Simulation summary

At the r²SCAN with half a core hole level, an O atom (neighbours Ga at 1.82 Å (which has 4 O), In at 2.13 Å (6 O), In at 2.19 Å (6 O); 3.36 Å from the defect) at an O vacancy (charge +2; the missing O was bonded to 1 In and 2 Ga; nearest metals In at 2.3 Å, Ga at 2.3 Å, Ga at 2.4 Å, In at 2.9 Å and In at 3.4 Å) in amorphous InGaZnO_x (In/Ga/Zn molar ratio 3/2/1) (1 eV line broadening, absolute energy scale set by the measured peak of ZnO) (remark: such values missed their lab check; a learned potential made the glass; includes a lasting rearrangement of the glass) shows a peak energy of the O K-edge absorption (5th of 5 peaks) of 544.0 eV.

According to r²SCAN with half a core hole, an O atom (of a hydroxyl; neighbours Ga at 2.05 Å (which has 6 O), In at 2.15 Å (6 O); H at 0.973 Å; 0.97 Å from the defect) at interstitial H (charge +1; as a hydroxyl; nearest metals Ga at 2.2 Å, In at 2.6 Å, In at 3.0 Å, Ga at 3.1 Å and In at 3.2 Å) in amorphous In-Ga-O with In:Ga = 3:1 (1 eV line broadening, absolute energy scale set by the measured peak of ZnO) (remark: such values missed their lab check; a learned potential made the glass) has a peak energy of the O K-edge absorption (5th of 5 peaks) of 546.7 eV.